Computed values

Compound  Symmetry  System  Functional  Remark  Result
nitrogen diffusion in the Mo lattice  -  -  DFT-r2SCAN  this method missed its lab check  Arrhenius activation energy for diffusion, including any point-defect formation term 0.79 eV
monoclinic HfO$_{2}$  -  lanthanum–tin complex (La$_{Hf}$–Sn$_{Hf}$), charge 0, spin 1/2, about C1 symmetry, nucleus: La with 7 O at 2.23 to 2.48 Å, part of the defect, 4.45 Å from the atom with the most spin  PBEsol on HSE06 geometries  -  atomic spin population (Voronoi partitioning) 0.019 electrons
bare bixbyite Sc$_{2}$O$_{3}$(111) surface  -  reaction Sc* + BCl3(g) → [1 B in Sc's place]* + ScCl3(g) at a top Sc atom (originally bonded to 5 O), 1.67 nm² surface cell  r²SCAN+rVV10  not checked against measurements  conversion reaction energy 1.35 eV
low quartz (SiO$_{2}$)  -  germanium–vacancy complex (Ge$_{Si}$–V$_{O}$), net magnetization 0 μB (q = +2), 1 μB (q = +1)  DD-r²SCAN  one charge is never the lowest (negative U); an unsure charge correction; one vibration describes it poorly; such values missed their lab check  electron–phonon coupling strength (Huang–Rhys factor) in charge state +2, from the geometry of charge state +1 100; energy of the effective phonon mode at charge +2, 1D configuration coordinate for the +2/+1 transition 20 meV; electron–phonon coupling strength (Huang–Rhys factor) in charge state +1, from the geometry of charge state +2 100; energy of the effective phonon mode at charge +1, 1D configuration coordinate for the +2/+1 transition 31 meV; spectral width of the emission at T = 0 K (h⁺ capture, initial q = +1) 0.64 eV
an O vacancy near the interface of amorphous ZrO2 on amorphous Al2O3  -  0.6 Å into the amorphous ZrO2 from interface 1, at a site bonded to 3 Zr, Fermi level at the VBM of amorphous ZrO2, against O2 molecules  DFT-r2SCAN  one site in one model; not converged with the cell's size; a lower structure may be missing; not checked against measurements  ΔH$_{f}$ (q = +2) -0.58 eV
clean Cu(111)  -  F atom (bonded to Ga, and to Cu of the surface; one of 2 alike) of intact adsorbed GaF3, surface concentration Γ = 1.14 nm⁻²  PBEsol ΔSCF on r²SCAN+rVV10 geometries  not checked against measurements  F 1s BE shift (after adding the work function of the surface without adsorbates, reference: F attached to Ga in GaF$_{3}$ vapor) -4.61 eV
a-InGaO (In:Ga = 1:2)  -  O atom (bonded to 2 In and 1 Ga; 2.62 Å from the defect) at an O vacancy holding one H (charge +1; as H on metal; the missing O was bonded to 1 In and 2 Ga; nearest metals Ga at 1.9 Å, In at 2.3 Å, Ga at 2.5 Å, Ga at 2.8 Å and Ga at 3.5 Å)  LAK on r²SCAN geometries  such values missed their lab check; a learned potential made the glass  electric quadrupole coupling constant C_Q of the O-17 nucleus 4.29 MHz
reaction AlH3(N(CH3)3)* → AlH3* + N(CH3)3* on Al/Ni-terminated NiAl(110) precovered with 3.2 PF3 per nm²  -  surface cell area 0.94 nm²  harmonic transition-state theory on rev-vdW-DF2  this method missed its lab check on clean surfaces' barriers; no saddle was found on the path; may be too fast, as any rise to the separated fragments isn't counted  base-10 logarithm of the forward reaction rate constant in s⁻¹ at 200 °C 5.7; base-10 logarithm of the forward reaction rate constant in s⁻¹ at 300 °C 7.5; base-10 logarithm of the forward reaction rate constant in s⁻¹ at 400 °C 8.8; log10 of the probability of reaction per impinging gas molecule at 300 °C, provided the layer does not block it 0.0
vanadium aluminum carbide V$_{2}$AlC  P6$_{3}$/mmc  nickel diffusing by the vacancy mechanism, on the Al sublattice, in a pair with one Al vacancy  optB86b-vdW on r²SCAN geometries  the same calculation in r2SCAN missed its lab check  diffusion activation energy at constant vacancy concentration 0.91 eV
adsorbed cyclic CH(SiH$_{3}$)CHCHCHCH on the Ti$_{5}$Si$_{3}$(0001) surface exposing both Si and Ti  -  -  rev-vdW-DF2  this method missed its lab check; the program warned about an electronic state; some starts fell apart, so it may be short-lived  ΔE$_{ads}$ (negative for stable adsorption) -2.68 eV; formation energy relative to SiH$_{4}$(g), CH$_{4}$(g) and H$_{2}$(g) 3.32 eV
a-InGaO (In:Ga = 3:1)  -  O atom (bonded to 3 In; 3.18 Å from the defect) at an O vacancy holding one H (charge +1; as H on metal; the missing O was bonded to 3 In and 1 Ga; nearest metals In at 2.0 Å, In at 2.1 Å, Ga at 2.1 Å, In at 2.7 Å and Ga at 3.7 Å)  DFT-r2SCAN  not checked against measurements; a learned potential made the glass; without the cell's charged background, about 0.2 eV higher per unit of positive charge; with the core hole its sign may differ  O 1s XPS binding energy shift (initial-state approximation) referenced to the mean of all O sites in the defect-free film -0.49 eV; change in the atom's initial-state O 1s binding energy on introducing the defect 0.05 eV
fluorinated monoclinic-phase ZrO$_{2}$($\bar{1}$11), surface F density 18.0 nm⁻²  -  etch step *ZrF4 + HCl(g) → *ZrF4-Cl + H (on 1 O), where Cl is shared with Zr (HCl splitting its H-Cl bond), initial Zr coordination: O at 1.97, O at 1.99, O at 2.24, F at 2.02, F at 2.07, F at 2.16, F at 2.36 Å, lateral cell area 1.33 nm²  r²SCAN+rVV10  the saddle may be that of another motion; the surface is metastable, as it has a lower form; charges from the smooth valence density  atoms-in-molecules charge on the reacting zirconium atom in the transition structure 2.71 e; atoms-in-molecules charge on the reacting oxygen atom in the transition structure -1.38 e; atoms-in-molecules charge on the reacting chlorine atom in the transition structure -0.58 e; atoms-in-molecules charge on the reacting hydrogen atom in the transition structure 0.72 e